Relaxed structures from a DFT study of Cd on Al's site in Al7BN8 (Cm)

They can include metastable forms and reference structures, such as a clean host or a free molecule. Learned potentials proposed many of the starting structures, and made any amorphous part.

A periodic cell (Al104B15CdN120, charge +2, atomic moments summing to 0.7 μB), relaxed in r2SCAN with forces of up to 0.22 eV/Å left:
240
Lattice="9.7746 -9.1373 5.2844 -9.7746 -9.1373 -5.2844 4.8652 -9.1373 -10.5552" pbc="T T T"
N -1.387 -15.816 -13.552
Al 0.084 -19.764 -13.137
Al -4.889 -16.719 -13.101
Al 0.093 -13.62 -13.102
N -1.886 -19.678 -13.039
N 0.808 -21.301 -12.294
N 0.615 -18.202 -12.313
N -4.2 -15.22 -12.292
N 0.917 -15.133 -12.262
Al -2.389 -14.932 -12.234
B -2.585 -18.713 -12.056
N 2.97 -21.308 -10.68
N -1.938 -18.333 -10.722
N 3.005 -15.211 -10.661
N 3.106 -24.319 -10.571
Al 4.867 -21.312 -10.552
Al -0.007 -18.265 -10.585
Al -4.891 -15.212 -10.56
N -1.737 -15.218 -10.56
N -1.912 -12.12 -10.627
Al 0.114 -21.317 -10.541
N 3.121 -18.267 -10.544
Al 0.15 -15.201 -10.54
N 3.143 -12.165 -10.53
Al -0.013 -12.145 -10.545
Al 2.464 -22.858 -9.653
N 0.592 -19.758 -9.66
Al 2.48 -19.752 -9.654
N 0.594 -16.771 -9.663
Al 2.491 -16.772 -9.658
N -4.275 -16.722 -9.659
Al -2.407 -16.707 -9.676
N -4.26 -13.72 -9.652
Al 2.463 -10.687 -9.655
N 5.511 -10.631 -9.656
N 5.15 -25.919 -9.627
N 5.519 -22.824 -9.636
N 5.5 -19.824 -9.637
N 5.498 -16.73 -9.64
Al -2.379 -13.705 -9.632
N 0.612 -13.656 -9.639
Al 2.497 -13.655 -9.65
N 5.503 -13.729 -9.636
N 0.602 -10.659 -9.63
Al 4.928 -22.83 -7.852
Al 0.075 -19.801 -7.87
Al 4.949 -19.761 -7.856
Al 9.837 -19.767 -7.851
Al 4.951 -16.754 -7.867
Al 0.066 -16.734 -7.878
Al 9.83 -16.721 -7.864
Al -4.806 -13.685 -7.872
Al 0.074 -13.705 -7.865
Al 4.949 -13.701 -7.868
N -6.728 -10.798 -7.858
Al -4.812 -10.664 -7.871
Al 4.927 -10.709 -7.896
Al 0.068 -10.636 -7.862
N 3.033 -22.966 -7.814
N 7.922 -19.827 -7.793
N 3.028 -19.659 -7.818
N 3.031 -16.872 -7.82
N -1.85 -16.629 -7.836
N 7.916 -16.595 -7.802
N -1.843 -13.825 -7.803
N 7.929 -13.838 -7.815
N 3.036 -13.567 -7.806
N 3.035 -10.772 -7.813
N -1.839 -10.517 -7.799
N 3.004 -7.477 -7.756
N 7.928 -22.44 -7.66
N 0.663 -21.312 -7.014
Al 2.503 -21.313 -6.997
N 5.687 -21.283 -7.008
N 10.451 -21.254 -6.963
N 0.818 -18.265 -7.035
B 2.45 -18.272 -7.026
N 5.537 -18.25 -6.992
Al 7.379 -18.22 -6.969
N 10.583 -18.244 -7.02
N -4.06 -15.224 -7.035
B -2.434 -15.219 -7.016
N 0.656 -15.224 -7.012
Al 2.495 -15.225 -7.016
N 5.704 -15.221 -7.02
B 7.338 -15.235 -7.006
N 10.414 -15.213 -6.998
Al 7.372 -12.262 -6.97
B -7.302 -12.198 -7.027
N -4.218 -12.173 -7.007
Al -2.379 -12.168 -6.991
N 0.827 -12.172 -7.022
B 2.449 -12.177 -7.015
N 5.539 -12.188 -6.998
N 5.736 -9.187 -6.999
N -4.033 -9.13 -7.047
B -2.405 -9.138 -7.021
N 0.658 -9.129 -7
Al 2.483 -9.139 -6.978
B 7.354 -21.201 -6.948
N 2.986 -18.278 -5.428
N 12.697 -18.288 -5.423
N -1.905 -15.228 -5.419
N 7.863 -15.221 -5.401
N -6.767 -12.242 -5.422
N 2.987 -12.172 -5.414
N -6.469 -9.364 -5.409
N -1.86 -9.164 -5.418
N 2.987 -6.087 -5.399
N 3.142 -21.321 -5.276
Al 5.017 -21.298 -5.256
Al 0.123 -18.274 -5.28
Al 4.887 -18.263 -5.278
Al 14.563 -18.312 -5.307
Al 9.909 -18.245 -5.252
Al -0.014 -15.229 -5.302
N 3.136 -15.227 -5.289
Al 5.016 -15.225 -5.269
Al 9.768 -15.225 -5.276
Al -4.869 -12.19 -5.291
N -1.739 -12.188 -5.268
Al 0.128 -12.177 -5.272
Al 4.881 -12.187 -5.278
N 8.007 -12.194 -5.252
Al -4.644 -9.169 -5.281
Al 0.022 -9.15 -5.286
N 3.129 -9.143 -5.253
Al 0.154 -6.077 -5.262
N 8.025 -18.24 -5.246
Al 4.985 -9.141 -5.218
Al 2.488 -16.737 -4.457
N 0.622 -19.81 -4.375
Al 2.501 -19.835 -4.398
N 5.5 -19.752 -4.358
Al -2.393 -16.776 -4.382
Al 7.38 -16.764 -4.358
N 0.616 -16.724 -4.377
N 10.413 -16.704 -4.351
Al 12.314 -16.702 -4.369
N -4.261 -13.685 -4.371
Al -2.389 -13.674 -4.389
N 0.616 -13.733 -4.375
Al 2.486 -13.724 -4.45
Al 7.378 -13.69 -4.357
N 10.366 -13.719 -4.356
Al -7.252 -10.713 -4.432
Al -2.357 -10.703 -4.365
N 0.622 -10.644 -4.354
Al 2.495 -10.634 -4.359
N -4.085 -7.649 -4.401
Al -2.246 -7.603 -4.391
N 0.611 -7.639 -4.361
Al 2.495 -7.642 -4.366
N 0.628 -4.527 -4.367
Al 2.507 -4.527 -4.376
Al 7.381 -19.72 -4.344
N 5.49 -16.758 -4.345
N 5.489 -13.683 -4.347
N -4.235 -10.714 -4.342
N 5.497 -10.692 -4.349
Al 7.371 -10.743 -4.313
Cd -7.44 -7.968 -4.255
Al 0.052 -16.794 -2.609
Al 4.977 -16.728 -2.567
Al 9.858 -16.748 -2.581
N 3.012 -16.578 -2.564
N 3.01 -13.895 -2.559
Al -4.795 -13.707 -2.596
Al 0.049 -13.662 -2.61
Al 4.969 -13.728 -2.57
Al 9.84 -13.689 -2.577
Al 0.084 -10.663 -2.577
Al 4.954 -10.655 -2.566
Al 0.102 -7.598 -2.571
Al 4.965 -7.623 -2.584
Al -4.54 -7.482 -2.648
Al 0.122 -4.571 -2.581
N -1.841 -16.859 -2.537
N 7.932 -16.855 -2.516
N -1.847 -13.567 -2.54
N 7.915 -13.58 -2.515
N -1.836 -10.771 -2.516
N 7.928 -10.787 -2.51
N 3.043 -10.568 -2.519
N 3.05 -7.751 -2.529
N -1.814 -7.468 -2.511
N -1.776 -4.657 -2.503
N 3.054 -4.445 -2.537
B 2.333 -15.239 -2.217
N 0.874 -15.233 -1.786
N 0.671 -18.271 -1.717
Al 2.507 -18.311 -1.746
Al -2.396 -15.214 -1.729
N 5.513 -15.221 -1.653
Al 7.393 -15.222 -1.689
N 10.597 -15.213 -1.732
B 12.214 -15.231 -1.705
B -2.424 -12.166 -1.72
N 0.66 -12.189 -1.715
Al 2.491 -12.203 -1.689
N 5.702 -12.19 -1.731
B 7.349 -12.19 -1.708
Al -2.37 -9.119 -1.712
N 0.838 -9.139 -1.735
B 2.464 -9.14 -1.713
N 5.55 -9.137 -1.725
Al 7.389 -9.128 -1.71
N 0.689 -6.089 -1.716
Al 2.525 -6.095 -1.712
B -2.357 -6.03 -1.69
Al -2.353 -3.013 -1.702
N 0.85 -3.036 -1.745
N 7.891 -12.164 -0.13
N 2.998 -9.139 -0.134
Al 0.102 -15.206 0.006
N 8.055 -15.203 0.024
N 3.16 -12.21 0.03
Al 5.051 -12.177 0.037
Al 9.788 -12.168 -0.011
Al 0.139 -9.137 0.02
Al 4.896 -9.131 -0.004
N 8.026 -9.125 0.012
Al 0.03 -6.09 0.002
N 3.156 -6.109 0.011
Al 5.028 -6.092 0.012
Al 0.148 -3.057 0.006
Al 5.101 -15.233 0.134
Al 7.472 -13.703 0.942
Al 2.521 -10.664 0.914
N 5.512 -10.621 0.921
Al 7.395 -10.615 0.907
Al 2.511 -7.586 0.907
N 5.507 -7.635 0.914
Al 2.515 -4.629 0.898
N 3.416 -15.165 1.018
N 5.607 -13.668 0.974
Al 2.496 -13.517 1.129
Al 9.862 -10.651 2.684
N 7.947 -10.515 2.746
B 7.331 -9.133 3.554

A periodic cell (Al104B15CdN120, charge -3), relaxed in r2SCAN with forces of up to 0.11 eV/Å left:
240
Lattice="9.7746 -9.1373 5.2844 -9.7746 -9.1373 -5.2844 4.8652 -9.1373 -10.5552" pbc="T T T"
Al 0.062 -19.77 -13.134
N -1.85 -19.672 -13.087
Al 0.062 -16.77 -13.109
Al -4.885 -16.732 -13.123
Al 0.054 -13.704 -13.144
N -1.795 -16.91 -12.817
N 0.782 -21.275 -12.268
N -4.246 -15.223 -12.279
N 0.818 -15.223 -12.288
N 0.667 -18.272 -12.25
B -2.414 -18.236 -12.223
Al -2.401 -15.232 -12.242
N 2.985 -15.226 -10.671
N -1.92 -12.174 -10.698
N 3.07 -24.318 -10.628
N 2.966 -21.26 -10.622
N -1.92 -18.302 -10.623
Al -4.905 -15.22 -10.563
Al -0.019 -12.191 -10.554
Al 0.114 -21.299 -10.526
Al -0.02 -18.268 -10.543
N 3.134 -18.248 -10.517
N -1.769 -15.201 -10.514
Al 0.108 -15.223 -10.531
N 3.131 -12.204 -10.525
Al 2.476 -22.859 -9.688
N -4.289 -16.722 -9.653
Al -2.403 -16.72 -9.659
N -4.293 -13.717 -9.653
Al -2.412 -13.711 -9.655
N 5.143 -25.909 -9.635
N 5.481 -22.812 -9.646
N 0.601 -19.755 -9.613
N 5.496 -19.813 -9.64
Al 2.483 -19.735 -9.622
N 0.608 -16.765 -9.631
Al 2.486 -16.767 -9.633
N 5.508 -16.721 -9.631
N 0.612 -13.682 -9.631
Al 2.49 -13.683 -9.634
N 5.506 -13.732 -9.631
N 0.59 -10.704 -9.623
Al 2.474 -10.72 -9.628
N 5.501 -10.633 -9.646
Al 4.944 -22.855 -7.875
Al 4.958 -19.777 -7.863
Al 9.828 -19.825 -7.852
Al 4.965 -16.754 -7.853
N -1.853 -16.645 -7.854
N -1.852 -13.79 -7.855
Al -4.824 -13.683 -7.87
Al 4.965 -13.69 -7.854
Al -4.823 -10.665 -7.856
Al 4.972 -10.656 -7.865
N 3.026 -22.968 -7.819
N 7.911 -22.727 -7.815
N 7.91 -19.927 -7.804
Al 0.063 -19.795 -7.842
N 3.04 -19.655 -7.787
N 3.044 -16.864 -7.794
Al 0.059 -16.725 -7.847
N 7.935 -16.627 -7.794
N 7.933 -13.828 -7.791
Al 0.061 -13.717 -7.849
N 3.045 -13.583 -7.795
N -6.738 -10.808 -7.848
N 3.042 -10.784 -7.794
Al 0.063 -10.656 -7.849
N -1.845 -10.541 -7.793
N 2.981 -7.466 -7.763
N -4.095 -15.221 -7.066
B -2.434 -15.222 -7.061
N 0.658 -21.314 -6.993
Al 2.498 -21.32 -6.999
N 5.696 -21.317 -7.023
B 7.329 -21.314 -7.008
N 10.416 -21.339 -6.984
N 0.822 -18.265 -7.009
B 2.458 -18.267 -6.985
N 5.553 -18.27 -6.994
Al 7.401 -18.271 -6.975
N 10.541 -18.318 -7
N 0.645 -15.222 -6.967
Al 2.483 -15.223 -6.969
N 5.718 -15.223 -7.011
B 7.361 -15.223 -6.997
N 10.448 -15.225 -7.015
B -7.31 -12.184 -7.012
N -4.23 -12.177 -7
Al -2.386 -12.198 -6.959
N 0.827 -12.179 -7.012
B 2.462 -12.171 -6.991
N 5.552 -12.174 -6.996
Al 7.4 -12.172 -6.981
N -4.027 -9.133 -7.035
B -2.421 -9.143 -7.007
N 0.651 -9.14 -6.992
Al 2.487 -9.136 -6.981
N 5.694 -9.121 -7.003
N -1.944 -15.221 -5.617
N 2.995 -18.27 -5.406
N 12.698 -18.348 -5.368
N 7.896 -15.229 -5.402
N -6.774 -12.219 -5.414
N 2.997 -12.169 -5.414
N -6.535 -9.315 -5.391
N -1.9 -9.139 -5.399
N 2.969 -6.084 -5.392
N 3.13 -21.322 -5.272
Al 5.005 -21.308 -5.265
Al 4.892 -18.267 -5.275
N 3.151 -15.222 -5.259
Al 5.023 -15.225 -5.254
Al 9.817 -15.231 -5.298
Al -4.863 -12.187 -5.267
Al 0.118 -12.183 -5.255
Al 4.893 -12.182 -5.279
Al -4.723 -9.158 -5.273
Al -0.009 -9.136 -5.277
N 3.129 -9.132 -5.253
Al 5.007 -9.138 -5.255
Al 0.123 -6.087 -5.256
Al 0.114 -18.26 -5.249
N 8.027 -18.276 -5.243
Al 9.915 -18.279 -5.242
Al -0.078 -15.223 -5.217
N -1.747 -12.219 -5.235
N 8.011 -12.174 -5.24
N 0.612 -19.82 -4.368
Al 2.49 -19.826 -4.384
N 5.501 -19.769 -4.357
Al 7.383 -19.763 -4.356
N 5.525 -16.772 -4.363
Al 7.405 -16.775 -4.366
N 0.633 -16.738 -4.367
Al 2.495 -16.71 -4.362
N 10.417 -16.726 -4.361
Al 12.34 -16.707 -4.405
N -4.247 -13.683 -4.361
N 0.633 -13.705 -4.375
Al 2.491 -13.722 -4.39
N 5.525 -13.677 -4.365
Al 7.404 -13.68 -4.367
N 10.37 -13.718 -4.355
Al -7.25 -10.643 -4.394
N 0.618 -10.628 -4.361
Al 2.496 -10.628 -4.367
N -4.277 -7.584 -4.355
Al -2.394 -7.584 -4.365
N 0.613 -7.635 -4.358
Al 2.493 -7.642 -4.366
N 0.609 -4.538 -4.358
Al 2.492 -4.53 -4.37
Al -2.317 -16.636 -4.276
Al -2.32 -13.805 -4.284
N -4.232 -10.692 -4.345
Al -2.365 -10.718 -4.346
N 5.489 -10.684 -4.345
Al 7.372 -10.699 -4.329
Cd -7.303 -7.598 -4.348
Al 9.875 -16.759 -2.59
Al -0.011 -16.7 -2.601
Al 4.97 -16.74 -2.583
N 3.065 -13.774 -2.588
Al -4.764 -13.703 -2.581
Al -0.019 -13.741 -2.613
Al 4.968 -13.71 -2.59
Al 9.849 -13.687 -2.579
Al 0.077 -10.674 -2.578
Al 4.955 -10.642 -2.567
Al 0.082 -7.6 -2.577
Al 4.955 -7.622 -2.587
Al 0.083 -4.575 -2.575
N 7.957 -16.87 -2.525
N 3.071 -16.631 -2.547
N 7.938 -13.574 -2.516
N 7.921 -10.779 -2.489
N -1.821 -10.697 -2.514
N 3.039 -10.519 -2.522
N 3.04 -7.735 -2.528
N -1.835 -7.468 -2.518
N -1.833 -4.711 -2.518
N 3.037 -4.449 -2.535
N -1.894 -13.344 -2.419
Al -2.309 -15.216 -1.91
N 0.651 -18.252 -1.736
Al 2.495 -18.273 -1.737
N 0.86 -15.209 -1.726
B 2.471 -15.151 -1.725
N 5.579 -15.225 -1.736
Al 7.411 -15.228 -1.708
N 10.581 -15.217 -1.724
B 12.211 -15.239 -1.715
N 0.654 -12.2 -1.733
Al 2.491 -12.181 -1.72
N 5.715 -12.178 -1.733
B 7.346 -12.168 -1.703
B -2.425 -12.118 -1.695
Al -2.367 -9.106 -1.693
N 0.835 -9.131 -1.733
B 2.465 -9.131 -1.72
N 5.546 -9.128 -1.716
Al 7.39 -9.104 -1.673
B -2.413 -6.086 -1.727
N 0.675 -6.089 -1.713
Al 2.519 -6.089 -1.7
Al -2.378 -3.077 -1.698
N 0.832 -3.044 -1.737
N 3.066 -15.013 -0.284
N 7.871 -12.172 -0.115
N 3.003 -9.121 -0.122
Al 0.07 -15.208 -0.012
Al 4.9 -15.21 -0.022
N 8.024 -15.226 0.03
Al -0.005 -12.175 -0.014
Al 5.018 -12.174 0.023
Al 9.766 -12.175 0.006
N 3.144 -12.137 0.009
Al 0.143 -9.128 0.024
Al 4.915 -9.117 0.015
Al 0.019 -6.088 0.007
N 3.164 -6.095 0.018
Al 5.064 -6.086 0.016
Al 0.148 -3.046 0.024
N 8.018 -9.089 0.055
N 5.519 -13.72 0.926
Al 7.392 -13.728 0.92
Al 2.5 -13.646 0.872
Al 2.51 -10.669 0.904
N 5.508 -10.632 0.926
Al 7.393 -10.597 0.932
Al 2.532 -7.575 0.918
N 5.528 -7.628 0.922
Al 2.532 -4.609 0.915
Al 9.846 -10.639 2.701
Al 5.01 -7.607 2.7
N 7.936 -10.621 2.761
N 7.876 -7.959 2.876
B 7.336 -9.197 3.592
Al 9.727 -9.156 5.255

A periodic cell (Al104B15CdN120, charge -2, atomic moments summing to 0.3 μB), relaxed in r2SCAN with forces of up to 0.15 eV/Å left:
240
Lattice="9.7746 -9.1373 5.2844 -9.7746 -9.1373 -5.2844 4.8652 -9.1373 -10.5552" pbc="T T T"
Al 0.052 -22.85 -13.14
Al 0.064 -19.79 -13.138
N -1.846 -19.679 -13.075
Al 0.067 -16.778 -13.106
Al -4.877 -16.737 -13.111
Al 0.055 -13.704 -13.14
N -1.786 -16.919 -12.798
N 0.812 -21.325 -12.289
N 0.671 -18.296 -12.256
N -4.239 -15.228 -12.266
N 0.816 -15.227 -12.285
B -2.412 -18.239 -12.206
Al -2.392 -15.237 -12.225
N 2.972 -21.311 -10.682
N 2.974 -15.23 -10.68
N -1.915 -12.181 -10.685
N 3.073 -24.325 -10.561
N -1.913 -18.303 -10.604
Al 4.869 -15.229 -10.55
Al -0.017 -12.186 -10.557
Al 0.115 -21.316 -10.535
Al -0.016 -18.28 -10.546
N 3.13 -18.271 -10.53
Al -4.897 -15.224 -10.548
N -1.764 -15.205 -10.489
Al 0.11 -15.228 -10.53
N 3.126 -12.188 -10.537
N 5.158 -25.913 -9.626
Al 2.471 -22.856 -9.643
N 5.484 -22.819 -9.637
N 0.611 -19.776 -9.628
Al 2.491 -19.767 -9.643
N 5.488 -19.817 -9.632
N 0.606 -16.776 -9.634
Al 2.487 -16.778 -9.644
N -4.277 -16.724 -9.629
Al -2.392 -16.72 -9.626
N 5.49 -16.726 -9.632
N -4.281 -13.722 -9.631
Al -2.4 -13.716 -9.623
N 0.61 -13.68 -9.635
Al 2.491 -13.68 -9.645
N 5.488 -13.733 -9.633
N 0.602 -10.69 -9.638
Al 2.481 -10.695 -9.649
N 5.493 -10.634 -9.638
Al 4.948 -22.861 -7.86
Al 0.068 -19.808 -7.854
Al 4.949 -19.789 -7.855
Al 9.827 -19.813 -7.857
Al 4.951 -16.761 -7.854
Al 0.067 -16.739 -7.856
Al 9.825 -16.743 -7.858
Al -4.821 -13.689 -7.854
Al 0.067 -13.711 -7.859
Al 4.952 -13.691 -7.856
Al -4.824 -10.663 -7.861
Al 4.964 -10.653 -7.856
Al 0.067 -10.649 -7.862
N 3.028 -22.976 -7.8
N 7.913 -22.726 -7.8
N 7.913 -19.928 -7.795
N 3.034 -19.667 -7.798
N 3.034 -16.881 -7.8
N -1.849 -16.62 -7.785
N 7.912 -16.624 -7.796
N -1.849 -13.826 -7.784
N 7.912 -13.835 -7.795
N 3.036 -13.571 -7.802
N -6.739 -10.811 -7.841
N 3.038 -10.779 -7.805
N -1.843 -10.531 -7.805
N 2.988 -7.471 -7.755
N 0.658 -21.319 -6.992
Al 2.5 -21.325 -6.993
N 5.699 -21.324 -7.013
B 7.33 -21.328 -6.998
N 10.419 -21.325 -6.99
N 0.818 -18.272 -7.013
B 2.452 -18.274 -6.997
N 5.542 -18.276 -6.992
Al 7.386 -18.276 -6.981
N 10.572 -18.278 -7.023
N -4.065 -15.224 -7.013
B -2.432 -15.225 -6.992
N 0.658 -15.225 -6.996
Al 2.501 -15.227 -6.995
N 5.704 -15.227 -7.013
B 7.337 -15.227 -6.995
N 10.409 -15.229 -7.001
B -7.315 -12.187 -7.009
N -4.229 -12.175 -6.994
Al -2.387 -12.172 -6.985
N 0.823 -12.179 -7.019
B 2.456 -12.171 -7.005
N 5.541 -12.177 -6.995
Al 7.385 -12.177 -6.983
N -4.036 -9.134 -7.032
B -2.422 -9.133 -7.012
N 0.652 -9.142 -6.99
Al 2.491 -9.137 -6.976
N 5.7 -9.126 -6.992
N 2.981 -18.273 -5.408
N 12.709 -18.304 -5.425
N -1.904 -15.225 -5.401
N 7.874 -15.232 -5.402
N -6.789 -12.217 -5.412
N 2.983 -12.171 -5.419
N -6.539 -9.315 -5.374
N -1.899 -9.133 -5.406
N 2.977 -6.086 -5.392
N 3.133 -21.324 -5.266
Al 5.01 -21.318 -5.255
Al 0.127 -18.271 -5.255
Al 4.88 -18.273 -5.274
N 8.027 -18.273 -5.253
Al 9.914 -18.27 -5.252
Al 14.604 -18.293 -5.285
Al -0.006 -15.225 -5.278
N 3.136 -15.226 -5.268
Al 5.014 -15.228 -5.256
Al 9.779 -15.234 -5.27
Al -4.892 -12.173 -5.275
N -1.742 -12.178 -5.261
Al 0.131 -12.177 -5.263
Al 4.882 -12.182 -5.278
Al -4.727 -9.157 -5.271
Al -0.006 -9.133 -5.274
Al 0.122 -6.09 -5.252
N 8.013 -12.186 -5.249
N 3.133 -9.134 -5.248
Al 5.013 -9.137 -5.243
N 0.612 -19.821 -4.364
Al 2.495 -19.831 -4.379
N 5.501 -19.771 -4.357
Al 7.384 -19.766 -4.363
Al -2.384 -16.778 -4.363
N 5.508 -16.776 -4.363
Al 7.391 -16.779 -4.363
N 0.615 -16.722 -4.361
Al 2.5 -16.718 -4.367
N 10.415 -16.727 -4.356
Al 12.334 -16.72 -4.362
N -4.269 -13.679 -4.362
Al -2.388 -13.669 -4.371
N 0.614 -13.725 -4.368
Al 2.495 -13.72 -4.396
N 5.508 -13.68 -4.365
Al 7.389 -13.685 -4.363
Al -2.368 -10.686 -4.359
Al -7.257 -10.644 -4.38
N 0.619 -10.633 -4.358
Al 2.501 -10.629 -4.364
N -4.279 -7.588 -4.354
Al -2.395 -7.587 -4.362
N 0.616 -7.636 -4.355
Al 2.498 -7.638 -4.361
N 0.614 -4.543 -4.355
Al 2.497 -4.538 -4.363
N 10.368 -13.723 -4.348
N -4.233 -10.696 -4.349
N 5.49 -10.69 -4.345
Al 7.373 -10.708 -4.334
Cd -7.286 -7.593 -4.323
Al 0.081 -16.752 -2.576
Al 9.864 -16.76 -2.583
Al 4.962 -16.743 -2.582
N 3.046 -13.783 -2.585
Al 0.075 -13.688 -2.587
Al 4.96 -13.714 -2.588
Al 9.836 -13.691 -2.572
Al 0.083 -10.668 -2.579
Al 4.954 -10.65 -2.57
Al 0.073 -7.602 -2.579
Al 4.958 -7.621 -2.57
Al 0.075 -4.578 -2.578
N -1.843 -16.879 -2.523
N 7.947 -16.879 -2.523
N 3.05 -16.623 -2.541
N -1.842 -13.569 -2.532
N 7.926 -13.573 -2.514
N -1.826 -10.791 -2.517
N 7.925 -10.795 -2.5
N 3.041 -10.519 -2.519
N 3.042 -7.739 -2.517
N -1.841 -7.484 -2.518
N -1.838 -4.699 -2.52
N 3.04 -4.447 -2.522
N 0.665 -18.273 -1.72
Al 2.514 -18.286 -1.728
Al -2.391 -15.221 -1.728
N 0.82 -15.212 -1.74
B 2.477 -15.159 -1.734
N 5.569 -15.229 -1.735
Al 7.403 -15.232 -1.71
N 10.58 -15.219 -1.721
B 12.209 -15.234 -1.703
B -2.422 -12.183 -1.722
N 0.669 -12.18 -1.715
Al 2.512 -12.172 -1.712
N 5.709 -12.184 -1.731
B 7.342 -12.185 -1.71
Al -2.363 -9.144 -1.707
N 0.829 -9.133 -1.734
B 2.461 -9.131 -1.72
N 5.548 -9.136 -1.71
Al 7.391 -9.138 -1.698
B -2.425 -6.089 -1.718
N 0.665 -6.091 -1.713
Al 2.507 -6.091 -1.704
Al -2.377 -3.047 -1.712
N 0.825 -3.046 -1.737
N 3.05 -15.021 -0.292
N 7.872 -12.187 -0.119
N 2.989 -9.127 -0.125
Al 0.082 -15.214 0.009
Al 4.889 -15.216 -0.02
N 8.021 -15.231 0.03
Al 0.004 -12.181 0.003
Al 5.014 -12.184 0.026
Al 9.768 -12.184 0.009
N 3.141 -12.142 0.022
Al 0.138 -9.134 0.024
Al 4.887 -9.137 0.008
N 8.024 -9.137 0.031
N 3.142 -6.098 0.025
Al 5.019 -6.089 0.028
Al 0.142 -3.045 0.023
Al 2.507 -13.658 0.886
N 5.512 -13.728 0.926
Al 7.388 -13.735 0.921
Al 2.503 -10.67 0.917
N 5.509 -10.636 0.922
Al 7.389 -10.636 0.917
Al 2.505 -7.587 0.916
N 5.508 -7.637 0.921
Al 2.505 -4.604 0.913
Al 9.851 -10.648 2.7
N 7.932 -10.537 2.755
B 7.338 -9.147 3.559

A periodic cell (Al41B6CdN48, charge +3), relaxed in HSE06 with forces of up to 0.51 eV/Å left:
96
Lattice="9.7657 0 0.0055 4.8829 -9.1373 0.0027 -0.0177 0 -10.5579" pbc="T T T"
Al 10.056 -6.155 -10.467
N 8.013 -3.094 -10.538
Al 9.895 -3.071 -10.546
Cd 7.121 -7.911 -9.651
N 10.585 -7.687 -9.677
Al 12.454 -7.635 -9.68
Al 2.495 -1.569 -9.694
Al 7.357 -1.565 -9.652
N 10.379 -1.512 -9.651
N 5.079 -7.66 -9.631
Al 2.512 -4.601 -9.631
N 5.52 -4.594 -9.642
N 10.398 -4.572 -9.585
N 5.488 -1.611 -9.617
N 8.374 -6.035 -9.449
Al 7.34 -4.359 -9.43
N 8.419 -6.657 -8.312
Al 10.187 -7.531 -7.924
Al 4.94 -4.563 -7.855
Al 4.942 -1.495 -7.852
Al 9.802 -1.539 -7.885
Al 4.867 -7.599 -7.797
N 3.054 -4.703 -7.797
Al 9.84 -4.481 -7.808
N 7.9 -1.571 -7.799
N 2.986 -1.391 -7.766
N 12.742 -7.456 -7.733
N 7.905 -4.176 -7.666
N 10.363 -9.088 -7.012
Al 12.226 -9.125 -6.952
N 5.566 -6.097 -7.017
B 12.242 -6.057 -6.961
N 10.625 -6.002 -6.982
Al 2.489 -3.104 -6.965
N 5.679 -3.013 -7.005
N 10.429 -2.993 -6.965
N 0.851 -0.032 -7.007
Al 7.352 -5.786 -6.941
B 7.33 -2.937 -6.945
B 2.289 -0.447 -6.783
N 2.933 -0.08 -5.454
N 12.735 -6.088 -5.397
N 7.84 -2.995 -5.366
Al 4.861 -6.092 -5.282
N 8.002 -6.1 -5.293
Al 9.882 -6.09 -5.256
N 3.116 -3.074 -5.257
Al 4.988 -3.044 -5.257
Al 9.738 -3.03 -5.258
Al 4.859 -0.014 -5.293
Al 0.07 -0.02 -5.232
N 7.979 -0.003 -5.244
Al 7.327 -7.618 -4.48
N 5.47 -7.601 -4.385
N 10.332 -7.645 -4.371
Al 12.226 -7.648 -4.371
Al 2.461 -4.55 -4.373
N 5.491 -4.601 -4.375
Al 7.362 -4.57 -4.411
N 10.34 -4.547 -4.35
N 5.459 -1.497 -4.366
Al 2.466 -1.632 -4.332
Al 7.337 -1.48 -4.337
N 10.365 -1.548 -4.344
Al 4.919 -7.684 -2.609
Al 9.822 -7.628 -2.591
N 7.864 -7.469 -2.595
N 7.871 -4.79 -2.551
Al 9.821 -4.615 -2.578
Al 4.915 -4.55 -2.612
Al 4.938 -1.561 -2.588
Al 9.821 -1.547 -2.576
N 12.783 -7.763 -2.534
N 3.009 -4.464 -2.539
N 3.022 -1.712 -2.538
N 7.906 -1.437 -2.519
B 7.194 -6.129 -2.237
N 5.745 -6.127 -1.791
Al 2.495 -0.065 -1.754
N 5.708 -0.027 -1.786
N 10.37 -6.121 -1.693
Al 12.237 -6.114 -1.743
B 2.443 -3.093 -1.743
N 5.53 -3.077 -1.724
Al 7.356 -3.082 -1.699
N 10.573 -3.085 -1.74
B 7.317 -0.054 -1.748
N 0.663 -0.025 -1.728
N 7.837 -0.084 -0.193
N 2.986 -3.103 -0.138
N 3.282 -0.19 -0.105
Al 9.687 -0.089 -0.056
Al 4.953 -6.075 -0.025
N 12.862 -6.062 -0.025
Al 4.881 -3.074 -0.012
Al 5.128 -0.055 -0.008
